Computed values

crystal & symmetry & system & functional & result \\
\hline
blue gold (AuIn$_{2}$) & - & - & HSE12 & electronic DOS in a window of about ±0.4 eV centered on the Fermi energy 0.262 states/eV per atom \\
L12 TiRh$_{3}$ & - & Ru-for-Ti substitution ($\mathrm{Ru_{Ti}}$), 1 out of 8 & r²SCAN & electronic DOS in a window of about ±0.4 eV centered on the Fermi energy 0.770 states/eV per atom \\
Mn5Si3-type Y$_{5}$Si$_{3}$ & - & Zn-for-Si substitution ($\mathrm{Zn_{Si}}$), 1 out of 12 & HSE06 & electronic DOS in a window of about ±0.4 eV centered on the Fermi energy 0.476 states/eV per atom \\
VRu$_{3}$Si$_{2}$ & P4/mmm & neutral vacancy on the Ru sublattice ($\mathrm{v_{Ru}}$) (14-fold site), 24-atom simulation cell & HSE12s & electronic DOS in a window of about ±0.4 eV centered on the Fermi energy 0.264 states/eV per atom; spin polarization around the Fermi energy 22.33 %; net spin magnetisation per cell 5.593 μB; largest local spin magnetic moment μ$_{spin}$ 1.537 μB \\